| Formula | Symmetry | Case | Method | Remark | Result |
|---|---|---|---|---|---|
| dinickel silicide | Pnma | 0.2 atomic percent excess silicon | r2SCAN + dilute-defect thermodynamics | this method missed its lab check on diffusion in compounds | c-axis effective activation energy for diffusion mediated by Ni vacancies at 300 °C, E_f + Em 1.15 eV; effective activation energy for diffusion along c via the Si antisite-vacancy pair at 300 °C (formation + migration) 1.12 eV; effective diffusion activation energy, interstitial Ni, c direction, 300 °C, including formation and migration contributions 4.49 eV; effective diffusion activation energy, interstitial Si, c direction, 300 °C, including formation and migration contributions 3.55 eV |
| Al3Ni | Pnma | 0.2 atomic percent excess nickel | r2SCAN + dilute-defect thermodynamics | this method missed its lab check on diffusion in compounds; a lower path may exist | c-axis effective activation energy for diffusion mediated by Ni vacancies at 300 °C, E_f + Em 4.68 eV; effective activation energy for diffusion along c via the Al antisite-vacancy pair at 300 °C (formation + migration) 7.63 eV; effective activation energy for diffusion along c via the Ni antisite-vacancy pair at 300 °C (formation + migration) 2.28 eV |